First-principles data

[HSE] monoclinic Mg₂HfZrN₄ (P2/m), biaxial ε_∥ = +1%, (001) plane (remark: doubtful): electron effective mass m* = 0.36 m0
[GGA-PBEsol] TiSiC2 (P63mc), on the lattice of HfSiC2: electron effective mass m* = 0.79 m0
[rVV10] monoclinic P₂TeO₈ (C2/m) (remark: doubtful: it relaxed to a cell whose proportions differ from the given one's by over 8%): electron effective mass m* = 1.38 m0
[TASK] monoclinic Al₂SeS (Cm) (remark: doubtful): electron effective mass m* = 0.53 m0
[GGA-PBEsol] monoclinic CdGa₄As₄Se (Cm) (remark: doubtful: it relaxed to a cell whose proportions differ from the given one's by over 8%): electron effective mass m* = 0.02 m0
[GGA-PBEsol] tetragonal Cu₂GaAlS₄ (I4̄), uniaxial strain ε = -1.5% along [110]: electron effective mass m* = 0.18 m0
[rVV10] monoclinic GeH₃BCl₅NSi (P2₁/m), pressure: 3 GPa: electron effective mass m* = 1.83 m0
[GGA-PBEsol] rhombohedral Na₅H₄F (R3̄m), biaxial ε_∥ = -0.5%, (0001) plane: electron effective mass m* = 0.50 m0
[AM05] tetragonal P₃Cl₁₄Br (I4/m): electron effective mass m* = 0.73 m0
[HISS] CO₂-III (Cmce): electron effective mass m* = 0.71 m0
[r²SCAN] rhombohedral SrMg₂Sb₂O₈ (R3̄), +2.25% biaxial strain in (0001), no Poisson relaxation: electron effective mass m* = 0.38 m0
[rVV10] monoclinic W₂N₃Cl₃ (Pm) (remark: doubtful): electron effective mass m* = 1.55 m0
[r²SCAN] CSe2 (P42/mnm), at 1 GPa (remark: doubtful): electron effective mass m* = 1.09 m0
[GGA-PBEsol] TlS (I4/mcm), on the lattice of TlSe: electron effective mass m* = 0.30 m0; vs measured: unstrained TlS (tetragonal, I4/mcm): electron mass = 0.07 m_e
[r²SCAN] orthorhombic CdZn₄S₂Se₃ (Imm2): electron effective mass m* = 0.15 m0
[optB88-vdW] tetragonal CH₄P₂O (P4̄2₁m), pressure: 3 GPa: electron effective mass m* = 1.04 m0